Calculated properties

Formula & System & Functional & Remark & Energy of the heaped or upright form less the flat-lying form [eV] \\
\hline
a 6-atom Ni cluster on bare β-Mo2N(001) & unreacted with the surface & GGA-PBEsol & the same calculation in r2SCAN+rVV10 missed its lab check & 1.08 \\
6-atom Ru cluster on the bare TiN(100) surface & unreacted with the surface & GGA-PBEsol & the same calculation in r2SCAN+rVV10 missed its lab check & -0.05 \\
6-atom silver cluster on the (111) surface of iridium & unreacted with the surface & RPBE & the same calculation in r2SCAN+rVV10 missed its lab check & 0.35 \\
Ni_4 cluster supported on a WSe$_2$ monolayer & unreacted with the surface & HSE06+D3(BJ)//r2SCAN+rVV10 & the same calculation in r2SCAN+rVV10 missed its lab check; rests on an intact structure that is metastable against reacting with the surface; the flat form isn't level & -0.31 \\
Pt_4 cluster on the clean wurtzite ZnO(10$\bar{1}$0) surface & unreacted with the surface & rev-vdW-DF2 & the same calculation in r2SCAN+rVV10 missed its lab check; rests on an intact structure that is metastable against reacting with the surface; the flat form isn't level & 0.05 \\
4-atom bismuth cluster on the (110) surface of molybdenum & unreacted with the surface & RPBE & the same calculation in r2SCAN+rVV10 missed its lab check; a much lower form may have been missed & 4.59 \\
6-atom aluminum cluster on the (0001) surface of ruthenium & unreacted with the surface & GGA-PBEsol & the same calculation in r2SCAN+rVV10 missed its lab check; a much lower form may have been missed; a larger cell may hold a lower, longer shape & 3.32 \\
Ag_6 cluster supported on a WS$_2$ monolayer & unreacted with the surface & HSE06+D3(BJ)//r2SCAN+rVV10 & the same calculation in r2SCAN+rVV10 missed its lab check; the flat form isn't level & -0.19 \\